With AMSET (on r²SCAN's bands), we obtain for MgAg2GeTe4 (No. 82) (wavelength: 780, thickness: 2000, diameter: 20, bias: 3, gap: HSE06, bands: semilocal) a photodiode electron mobility μ_n of 284.5 cm²/Vs and a μ_p in the photodiode of 127.8 cm²/Vs.
With r2SCAN meta-GGA, we obtain for LaCa2KF8 (No. 139) a largest principal value of the r2SCAN BTE lattice thermal conductivity tensor at 300 K of 3.04 W/m-K.
Calculations on Ta2HfTe6 (No. 12) with r²SCAN+rVV10, from the Fermi surface yield a direction-averaged plasma frequency of 2.85 eV.
Calculations on YLi5S4 (No. 12) with r²SCAN+rVV10 yield a Debye sound velocity of 4.15 km s⁻¹, a fastest elastic wave speed in any crystal direction of 6.66 km s⁻¹, a speed of the slowest acoustic mode in its slowest direction of 3.34 km s⁻¹, a polycrystalline acoustic impedance of 15.4 MRayl and a Cahill minimum thermal conductivity κ_min at 300 K of 1.00 W/m-K.
With r2SCAN meta-GGA, we obtain for Ni7Fe (No. 225) a ρ_calc of 9.07 g/cm^3, a decomposition energy ΔE_d (compound minus competing phases) of 17 meV per atom, a cohesive energy per atom of 4.71 eV atom⁻¹ and a total DOS at the Fermi energy of 0.85 per eV per atom.
With r²SCAN+U+rVV10, we obtain for Al3CoO6 (No. 146) a ΔH_f of -2.8 eV atom⁻¹.
Calculations on a (10-11) slab of CuLuGe (No. 187) with r2SCAN meta-GGA yield a surface formation energy of 1.2 J m⁻².
Calculations on MoPrN2 (No. 62) with r²SCAN, harmonic yield a lowest zone-center optical phonon frequency from r2SCAN (imaginary modes shown as negative) of 51 cm⁻¹, a highest optical phonon frequency at the Gamma point calculated with r2SCAN without LO/TO splitting of 645 cm⁻¹, a lowest r2SCAN vibrational frequency among modes that double the unit cell (negative for an imaginary mode) of 34 cm⁻¹, a largest imaginary phonon frequency (r2SCAN, given as negative, 0 if none) of 0 cm⁻¹, a highest phonon frequency calculated with r2SCAN of 646 cm⁻¹ and a first moment of the normalized r2SCAN phonon density of states of 328 cm⁻¹.
Calculations on BeCu2SiS4 (No. 121) with Boltzmann equation in r²SCAN yield a fraction of the phonon thermal conductivity carried by interband tunneling at 300 K (r2SCAN BTE) of 1.71 %, a κ_ph anisotropy ratio (max/min, 300 K, r2SCAN-BTE) of 1.14, a κ_lat along the lowest-conductivity axis (T = 300 K, r²SCAN) of 9.20 W/m-K, a mean phonon Γ/ω at 300 K (r2SCAN BTE) of 2.12 % and an average lattice thermal conductivity at 300 K from the Boltzmann transport equation with r2SCAN of 10.03 W/m-K.
Calculations on a (11-1) slab of Tl4GeS4 (No. 9) with r²SCAN+rVV10 yield a surface formation energy of 0.2 J m⁻².
With r2SCAN meta-GGA, we obtain for a (001) slab of BiNbTi2 (No. 131) a surface formation energy of 1.5 J m⁻².
With r²SCAN+rVV10, we obtain for SrBi3O6 (R-3) a daylight transmittance at a film thickness of 10 nm of 79 %, a plasmonic figure of merit −ε′/ε″ at 633 nm of 0.00, a R(633 nm) of 18 % and an absolute reflectance anisotropy between polarizations at 633 nm of 2 points.